DFT results

ordered In$_{0.25}$Ga$_{0.75}$P$_{0.25}$As$_{0.75}$ (No. 1), Se$_\text{As}$ (next to 2 Ga and 2 In), 1-in-12 replacement
functional: HSE06 hybrid DFT
remark: doubtful: it includes the strain energy of another functional's geometry
substitution energy E$_{sub}$: 0.58 eV

Al$_{4}$NiLa$_{2}$Ge$_{2}$ (No. 139), Y$_\text{La}$, 1-in-8 replacement
functional: HSE06 hybrid DFT
substitution energy E$_{sub}$: 0.01 eV